Computed values

Co2AgAl (P3m1), (11-20) surface, 4.0 Å film / HSE06 hybrid DFT (remark: doubtful) / work function Φ: 4.28 eV